Calculated properties

Within r2SCAN+rVV10, the (110) surface of AgCuGaAlS4 (space group I-4) is found to have a surface energy of 1.0 J/m².

Within r2SCAN+rVV10, the (20-1) facet of SnHgAg2Se2S2 (space group #5) (remark: perhaps lowered by a distortion) is found to have a surface energy of 0.4 J/m².